Within ωB97M-V//ωB97X-D3(BJ), Si(OCH<sub>3</sub>)<sub>4</sub> + SiH<sub>2</sub>Cl<sub>2</sub> → SiCl(OCH<sub>3</sub>)<sub>3</sub> + SiH<sub>2</sub>ClOCH<sub>3</sub> (gas-phase ligand exchange) (remark: not checked against measurements) is found to have an enthalpy of reaction at 298 K of -4.8 kJ mol⁻¹, a Gibbs free energy of reaction at 100 °C and 1 bar of -9.8 kJ mol⁻¹, a Gibbs free energy of reaction at 200 °C and 1 bar of -11.5 kJ mol⁻¹, a Gibbs free energy of reaction at 300 °C and 1 bar of -13.2 kJ mol⁻¹ and a Gibbs free energy of reaction at 400 °C and 1 bar of -15.0 kJ mol⁻¹. Within transition-state theory on HSE06-D3(BJ)//r2SCAN+rVV10, the reaction N-[C2H6ClSi]* + Hf(NMe2)4 → N-Hf(NMe2)3* + [C2H6ClSi]NMe2 (Hf(NMe2)4 = tetrakis(dimethylamido)hafnium) at a full inhibitor layer of dichlorodimethylsilane (bound by SiMe2Cl2 + H* → SiC2H6Cl* + HCl; 2.6 per nm²), less one molecule per cell, on a-Si<sub>3</sub>N<sub>4</sub> with an areal density of 4.3 per nm² for NH<sub>2</sub> and 4.3 per nm² for NH (at a gas pressure of 10 Pa, in a 1.16 nm² simulation cell) (remark: not checked against measurements; a higher saddle may lie on the way; an unconfirmed saddle; its edge-sharing tetrahedra may be unusually reactive; one patch of a glass that a learned potential made; the slab has a lower form; with estimated vibrations) is found to have a common logarithm of the forward reaction rate coefficient (per second, from the adsorbed state) at 250 °C of -20.9. Within RPBE on r2SCAN+rVV10 geometries, individual W atom on a free-standing 1H-MoSe<sub>2</sub> monolayer in which O occupies one Se site of the upper Se plane (remark: not checked against measurements; the top is a crossing of two electronic states; a lower state that displaces an atom of the sheet isn't counted) is found to have an out-of-plane migration barrier through the layer, starting at the deepest site of 2.51 eV. Within binary-encounter-Bethe (BEB) theory on Hartree-Fock orbitals with an ωB97M-V threshold, gaseous Rh(EtCp)(C2H4) (name: (ethylcyclopentadienyl)(ethylene)rhodium) (remark: not checked against measurements; Hartree-Fock's electronic state may differ from DFT's) is found to have a total EI cross section (8 eV) of 0.339 Å², a total EI cross section (10 eV) of 1.01 Å², a total EI cross section (12 eV) of 2.26 Å², a total EI cross section (15 eV) of 4.85 Å², a total EI cross section (20 eV) of 10.3 Å² and a total EI cross section (30 eV) of 18.6 Å². The etch step (*Si)3Si(OH) + HF(g) → (*Si)3SiF + H2O(g) (HF replacing OH) on Si(111), with one OH on each top Si atom (simulation cell with a 1.15 nm² cross-section parallel to the surface) was studied in r2SCAN+rVV10, where its ΔE<sub>ZPE</sub> for the barrier measured from the adsorbed state equals 0.01 eV, its difference in zero-point vibrational energy between the transition state and the separated reactants equals 0.09 eV, its ΔZPE of adsorption before reaction equals 0.08 eV and its ΔZPE of reaction (separated reactants → separated products) equals 0.02 eV. Within scalar-relativistic Hartree-Fock, an isolated pair of neutral Co atoms (lowest electronic state found, relative to the separate atoms) (remark: not checked against measurements) is found to have a two-body interaction energy at 2 Å separation of 3.058 eV. Within r2SCAN ΔSCF on HSE06 geometries, a Si atom (bonded to 2 O at 1.63 Å and 2 N at 1.71 to 1.73 Å; 5.1 Å into the amorphous Si4O5N2 from the interface) in a stack of Si<sub>4</sub>O<sub>5</sub>N<sub>2</sub>-on-silicon system with (001) substrate orientation (remark: atoms' shifts narrowly missed their lab check; one small model of the interface; the frozen core made Si's shifts 12% too large in test molecules; includes this model's interface dipole) is found to have a ΔBE(Si 2p) vs. the mean in the Si interior of 3.40 eV. Within RPBE + a Boltzmann size-effect model, Li2MgIn in Fm-3m (averaged over orientations, single crystal with fully diffuse surfaces) (remark: not checked against measurements; its bulk resistivity comes from a calculation that missed its lab check) is found to have a line resistivity at 295 K (5 nm CD, aspect ratio 1) of 33.2 μΩ·cm, a line resistivity at 295 K (10 nm CD, aspect ratio 1) of 21.5 μΩ·cm, a line resistivity at 295 K (20 nm CD, aspect ratio 1) of 15.6 μΩ·cm and a line resistivity at 295 K (50 nm CD, aspect ratio 1) of 12.2 μΩ·cm. The reaction O-H* + RuCpEt(CO)2 → O-RuEt(CO)2* + CpH (RuCpEt(CO)2 = dicarbonyl(cyclopentadienyl)(ethyl)ruthenium) at a full inhibitor layer of (dimethylamino)trimethylsilane (bound by SiMe3(NMe2) + H* → SiC3H9* + C2H7N; 2.8 per nm²) on a-SiO<sub>2</sub> with an OH site density of 4.1 sites/nm² (at a gas pressure of 10 Pa, in a 1.45 nm² simulation cell) was studied in transition-state theory on HSE06-D3(BJ)//r2SCAN+rVV10 (remark: not checked against measurements; a higher saddle may lie on the way; an unconfirmed saddle; one patch of a glass that a learned potential made; the slab has a lower form; with estimated vibrations), where its Arrhenius activation energy of the surface reaction starting from the adsorbed state at 250 °C equals 3.30 eV, its common logarithm of the forward reaction rate coefficient (per second, from the adsorbed state) at 250 °C equals -19.8, its log10 of the reverse rate constant in s⁻¹ at 250 °C equals 8.5 and its log10 γ (γ = reaction probability per collision) at 250 °C equals -32.9. orthorhombic ZrCoP in Pnma (crystal structure from r2SCAN, cell edges b, a, c in order of increasing length) was studied in LAK, where its product of bulk resistivity and electron mean free path for current along a, with constant mean free path equals 174 ×10⁻¹⁶ Ω m², its product of bulk resistivity and electron mean free path for current along b, with constant mean free path equals 87.7 ×10⁻¹⁶ Ω m², its resistivity–mean free path product for transport along c, constant-λ approximation equals 123 ×10⁻¹⁶ Ω m² and its ratio λ/⟨σ⟩ of mean free path to direction-averaged conductivity (constant λ) equals 119 ×10⁻¹⁶ Ω m². Within HSE06, a self-trapped hole center in the peroxide configuration (q = +2) in a low-density (5.24 g/cm³) a-InGaZnO<sub>4</sub> model (located within a few Å of an O atom contributing to the VBM, whose bonds were originally 1.83 and 1.90 Å to Zn and 2.11 Å to In, ε<sub>F</sub> at the CBM, relative to the defect-free host) (remark: a learned potential made the glass; not checked against measurements, and a related check on crystals missed; one site in one model) is found to have an E<sub>form</sub>, charge state +2 of 4.24 eV. Within r2SCAN+rVV10, Ga and La co-doped wurtzite AlN (12.5% and 12.5% of cation sites, respectively) (zero pressure, one Al<sub>36</sub>Ga<sub>6</sub>La<sub>6</sub>N<sub>48</sub> SQS, single-domain state) (remark: not checked against measurements) is found to have an elastic constant C<sub>11</sub> of 302 GPa, an elastic constant C<sub>12</sub> of 131 GPa, an elastic constant C<sub>13</sub> of 107 GPa, an elastic constant C<sub>33</sub> of 309 GPa and an elastic constant C<sub>44</sub> of 83 GPa. Within optB88-vdW//rev-vdW-DF2, Mo(PF)F* → MoF* + PF* on Mo(110) (remark: the same calculation in rev-vdW-DF2 missed its lab check) is found to have a transition-state energy relative to the adsorbed reactant of 0.86 eV. A tellurium atom occupying an oxygen lattice site (Te<sub>O</sub>) in monoclinic hafnium(IV) oxide in P2<sub>1</sub>/c (O sublattice position coordinated by 4 Hf atoms, mean separation 2.20 Å, total spin magnetization 1 μB (charge state +3), 0 μB (charge state +2), metastable state of the +2 defect) was studied in HISS (remark: it has rearranged away from the named sites; one charge is never the lowest (negative U); the host also self-traps holes; such barriers missed their lab check, and real ones can be far lower), where its E<sub>b</sub>,p (classical, CC diagram, q = +2 before capture) equals 0.76 eV and its hole capture barrier from Marcus theory (initial charge state +2) equals 0.43 eV. the reaction CCO* → C2* + O* on Ir(111) was studied in optB88-vdW//rev-vdW-DF2 (remark: not checked against measurements), where its ΔE<sub>r</sub> (each adsorbed species calculated separately) equals 1.54 eV. A titanium atom occupying a hafnium lattice site (Ti<sub>Hf</sub>) in tetragonal hafnium(IV) silicate in I4<sub>1</sub>/amd (charge 0, atom: O with 1 Si at 1.63 Å, 1 Ti at 2.04 Å and 1 Hf at 2.29 Å, 2.0 Å from the defect) was studied in PBEsol ΔSCF on r2SCAN geometries (remark: such values missed their lab check), where its ΔBE(O 1s) vs. defect-free bulk equals -0.15 eV. Within rev-vdW-DF2, MoO2(NH)Br adsorbed on Mo/N-terminated β-Mo2N(001) (remark: the program warned about an electronic state) is found to have a q<sub>Bader</sub>(ads) of -1.72 e, an adsorption-induced work function change at a coverage of one adsorbate per 1.08 nm² of 0.37 eV and a highest harmonic vibrational frequency of the adsorbate of 3404 1/cm. the dissociative attachment process e + CFBr<sub>2</sub> → Br⁻ + CFBr in the gas phase was studied in r2SCAN-D4//ωB97X-D3(BJ) (remark: not checked against measurements), where its reaction threshold energy from thermochemistry at 0 K equals -1.13 eV. Within ωB97M-V//ωB97X-D3(BJ), the gas-phase dissociation ZnCl(hfac)⁺ → Zn(hfac)⁺ + Cl (hfac: hexafluoroacetylacetonato) (remark: not checked against measurements) is found to have a ΔE of dissociation at 0 K of 2.29 eV. Within r2SCAN+rVV10, polar orthorhombic (Pca21) Hf0.5Zr0.5O2 with Y on 12.5% of the cation sites and Ta on 12.5% of the cation sites (stress-free, one quasi-random Hf12Zr12Y4Ta4O64 cell, single domain, axis 1 the long one and 3 along the polarization as counted from fluorite) (remark: not checked against measurements) is found to have an elastic constant C<sub>44</sub> of 89 GPa, an elastic constant C<sub>55</sub> of 86 GPa and an elastic constant C<sub>66</sub> of 126 GPa. The reaction InCl2* + F* → In vacancy + InFCl2(g) at a top In atom (originally bonded to 3 O and 3 F) on fluorinated bixbyite In2O3(111), with 3.4 F per nm² (1.78 nm² cell) was studied in r2SCAN+rVV10 (remark: not checked against measurements; a state may be metastable), where its energy to desorb the etch product equals 6.09 eV. Within CCSD(T)//ωB97X-D3(BJ), the gas-phase dissociative ionization e⁻ + BCl(NEt2) → BCl + NEt2⁺ (rearranged) + 2 e⁻ (remark: not checked against measurements) is found to have a reaction threshold energy from thermochemistry at 0 K of 8.66 eV. Within PBEsol ΔSCF on HSE06 geometries, a Si atom (bonded to 1 N at 1.76 Å and 3 C at 1.87 to 1.91 Å; 0.7 Å into the 4H-SiC from the interface at the Si face (0001) of 4H-SiC) in a stack of nitrided SiO<sub>2</sub> layer on the basal faces of 4H-SiC (remark: atoms' shifts narrowly missed their lab check; one small model of the interface; the frozen core made Si's shifts 12% too large in test molecules) is found to have a Si 2p CLS vs. mean BE inside 4H-SiC of 0.33 eV, an initial-state part of the Si 2p XPS chemical shift, measured from the mean peak position inside the 4H-SiC of 0.11 eV and a screening contribution to the Si 2p binding energy shift relative to the average in the 4H-SiC interior of 0.22 eV. Within scalar-relativistic r2SCAN, the Ga + W system (two neutral atoms in free space) (most stable electronic state found within the spin-unrestricted approach) is found to have a total spin squared ⟨S²⟩ at an interatomic distance of 1.4 Å of 3.78, a total spin squared ⟨S²⟩ at an interatomic distance of 1.5 Å of 3.78, a total spin squared ⟨S²⟩ at an interatomic distance of 1.6 Å of 3.79, a total spin squared ⟨S²⟩ at an interatomic distance of 1.8 Å of 8.81, a total spin squared ⟨S²⟩ at an interatomic distance of 2 Å of 8.87 and a total spin squared ⟨S²⟩ at an interatomic distance of 2.2 Å of 9.00.